Calculated properties

CH₂C(O)CCHCHC* dissociation to CHC(O)CCHCHC* + H* at the (111) surface of platinum was studied in RPBE//rev-vdW-DF2 (remark: not checked against measurements), where its Δ_rE for separately adsorbed species equals -0.10 eV. Within PBE0-D3(BJ)/SMD//B3LYP-D4, the oxidation of the Si-Si bond in the silicon cluster model SiH(SiH₃)(OH)-SiH₃ by aqueous H₂O₂/HCl (3 further explicit waters, etchant at 1 mol/L, its parts already together, multistep oxidation) (remark: this method missed its lab check) is found to have a free energy of the pre-reaction complex with respect to the isolated reactants at 25 °C of 11.3 kJ mol⁻¹, a free energy of TS1 with respect to the isolated reactants at 25 °C (Si–O formation with 2 H transfers) of 52.9 kJ mol⁻¹, a free energy of the adduct intermediate relative to the isolated reactants at 25 °C of 43.9 kJ mol⁻¹, a Gibbs energy of the second transition state relative to the separated reactants (2 Si-O bonds form, Si-Si breaks, O-O breaks and H transfer, 25 °C) of 97.3 kJ/mol and a Gibbs energy ΔG of the post-reactive complex relative to the reactants at infinite separation (25 °C) of -498.7 kJ mol⁻¹. Within HSE06, a selenium–nickel defect pair (Se_Si–Niᵢ) in Si (in its lowest form at each charge) is found to have a ΔE_f (q = 0) at a hydrostatic volume change ΔV/V_0 = -1.5% of 63 meV, a ΔE_f (q = 0) at a hydrostatic volume change ΔV/V_0 = +1.5% of -65 meV, a ΔE_f at +2% biaxial strain in the (001) plane, lowest-energy defect orientation, q = 0 of -216 meV, a ΔE_form (-1% strain, uniaxial stress ∥ [110], q = 0, most stable orientation) of -10 meV and a ΔE_form (+1% strain, uniaxial stress ∥ [110], q = 0, most stable orientation) of -64 meV. An O atom (bonded to 2 In, 1 Ga and 1 Zn; to 1 In, 1 Ga and 1 Zn without the defect; 3.43 Å from the defect) at an O vacancy (charge +2; the missing O was bonded to 2 Ga and 2 Zn; nearest metals Ga at 2.1 Å, Zn at 2.2 Å, Zn at 2.4 Å, Ga at 2.4 Å and Zn at 3.2 Å) in non-crystalline In–Ga–Zn oxide with [In]:[Ga]:[Zn] = 2:1:3 was studied in LAK on r2SCAN geometries (remark: such values missed their lab check; a learned potential made the glass), where its C_Q(¹⁷O) equals 3.24 MHz. Within B3LYP-D4/C-PCM, the second intermediate in the aqueous cleavage of the Hf-N bond of Hf(OH)3-NHHf(OH)3 (a cluster model of the oxidised surface of a nitride of Hf) by H3PO4 (3 further explicit waters, etchant at 1 mol/L, a path on which the metal first binds the new group; at this point: with the bond whole and a new group other than water on the metal) is found to have a Hf–N_LG distance (LG: leaving group) of 2.222 Å. Within ωB97X-D3(BJ), gaseous NbCl5(SMe2) (name: pentachloro(dimethyl sulfide)niobium) is found to have a Hirshfeld partial charge on niobium of 0.67 e, a lowest Hirshfeld (stockholder) charge at any one chlorine centre of -0.20 e, a most positive Cl net atomic charge by Hirshfeld partitioning of -0.13 e and a Hirshfeld group charge of the Me2S ligand of 0.23 e. the gas-phase ion-pair formation e⁻ + Te(NMe2) → Te⁻ + NMe2⁺ (rearranged) + e⁻ was studied in B2GP-PLYP-D3(BJ)//ωB97X-D3(BJ) (remark: not checked against measurements), where its thermochemical threshold E_th(0 K) equals 5.80 eV. Within LC-ωPBE-D3(BJ)/SMD//B3LYP-D4, Ga–As bond oxidation in Ga(OH)₂(H₂O)-AsH₂ (GaAs model cluster) by aqueous HO₂⁻ (3 further explicit waters, etchant at 1 mol/L, multistep oxidation) (remark: this method missed its lab check; the metal has fewer neighbors than in many solids, so may react far more easily than its film; the metal may hold too few waters; ωB97M-V's barriers on metals are below measured ones) is found to have a Gibbs free energy barrier at 25 °C (largest rise from the reactants or any preceding minimum, including off-path minima) of 120.7 kJ mol⁻¹ and a lg(k/s⁻¹) per bond from Eyring theory at 25 °C and c(etchant) = 1 mol/L of -8.4. The band of the antisymmetric Hf-O stretch of OH bonded to two Hf (mixed with the symmetric Hf-O stretch of OH bonded to two Hf; 2 modes per cell) at the reacting site before the step O-H* + HfCl4 → O-HfCl3* + HCl on hydroxylated (001) surface of monoclinic HfO₂ with 7.6 bridging OH groups per nm² (1.1 nm² cell) was studied in rev-vdW-DF2, where its mean bond distance of the stretching bonds equals 2.154 Å. Cl elimination from cyclo[C(CH₃)(SiCl)CHCHCHCH]* to cyclo[C(CH₃)(Si)CHCHCHCH]* + Cl* on HfSi(210) with Si termination (axes b < c < a) was studied in optB88-vdW//rev-vdW-DF2 (remark: not checked against measurements), where its Δ_rE for separately adsorbed species equals 0.10 eV. Within r2SCAN+rVV10, the etch step (*Ge)2(*GeF)GeF + MeOH(g) → (*Ge)2(*GeF)Ge(OCH3) + HF(g) (MeOH replacing F) on F-terminated Ge(100)-(2×1) (one F per dimer atom) (1.28 nm² cell) (remark: its k-points omit Γ, so the gap may be too wide) is found to have a highest occupied orbital energy of the initial slab on the absolute vacuum scale of -7.30 eV, a pre-reaction lowest unoccupied energy level of the slab with respect to vacuum of -5.94 eV and a top of the slab's occupied states relative to vacuum at the end of the step, with any evolved gas removed of -6.78 eV. Within r²SCAN, a carbon–fluorine defect pair (C_Si–Fᵢ) in 4H-SiC in P6₃mc, hexagonal (on the hexagonal site of Si, net spin 0 μB at charge +1 and 1 μB at charge 0) (remark: one charge is never the lowest (negative U); such values missed their lab check) is found to have a Franck–Condon relaxation energy in charge state +1 after a vertical transition from charge state 0 of 0.54 eV, a Huang–Rhys factor on the q = +1 potential energy surface, starting from the q = 0 structure of 9.1, an effective vibrational energy ħΩ of the charge +1 state along the +1/0 configuration coordinate of 54 meV, a Franck–Condon relaxation energy in charge state 0 after a vertical transition from charge state +1 of 0.57 eV, a Huang–Rhys factor on the q = 0 potential energy surface, starting from the q = +1 structure of 8.4 and an effective vibrational energy ħΩ of the charge 0 state along the +1/0 configuration coordinate of 63 meV. Within RPBE//r2SCAN+rVV10, the etch step *GaF2 + *N + HF(g) + H2O(g) → *GaF2-F + *N-H + H2O(g), where F is shared with Ga (HF splitting its H-F bond over GaF2 and N, with H2O as the proton's relay) on GaN(0001) at θ(F) = 0.75 ML with respect to top-layer Ga (1.05 nm² cell) (remark: not checked against measurements; the polar slab has an unscreened field) is found to have a total adsorption energy of both molecules before reaction, negative if bound of -1.88 eV. An oxygen–tungsten defect pair (OS–WMo) in molybdenite (MoS₂) in P6₃/mmc, hexagonal (2H polytype, at the measured lattice, charge 0, atom: Mo with 1 O at 2.08 Å and 5 S at 2.39 to 2.41 Å, 2.1 Å from the defect) was studied in r²SCAN, where its ground-state q_Bader(Mo) equals 1.38 e and its Δq_Bader(Mo) relative to the pristine bulk equals 0.12 e. NbN in Fm-3m (in uniaxial strain normal to (100), lateral lattice held) was studied in r²SCAN (remark: in r2SCAN the structure is unstable, or nearly so, even before it's strained), where its d(Nb–N) of the most stretched bond at tensile strain ε = 15% equals 2.536 Å and its d(Nb–N) of the most stretched bond at tensile strain ε = 18% equals 2.603 Å. Within ωB97M-V/SMD//B3LYP-D4, aqueous-phase Si–P bond scission in the cluster model SiF₃–PH₂ of P-doped Si, etchant HF₂⁻ (3 further explicit waters, etchant at 1 mol/L, associative path) (remark: this method missed its lab check; the change with temperature is unreliable; rough, as its top isn't a saddle) is found to have an effective activation Gibbs energy at 80 °C (maximum rise above the lowest preceding minimum, reactants included) of 42.1 kJ mol⁻¹ and a lg(k/s⁻¹) per bond from Eyring theory at 80 °C and c(etchant) = 1 mol/L of 6.6.